Simulation summary

crystal	case	method	distance between the ruthenium solute and its closest aluminum neighbor [Å]	distance between the ruthenium solute and its closest iridium neighbor [Å]	Bader charge of the ruthenium solute [e]	site volume of the Ru solute from Voronoi tessellation [Å3]
Ir-site Ru at the [1-10] symmetric tilt Σ3 (111) grain boundary in CsCl-type IrAl	lowest-energy site, one solute atom per 0.62 nm²	r2SCAN	2.52	2.98	-1.59	13.6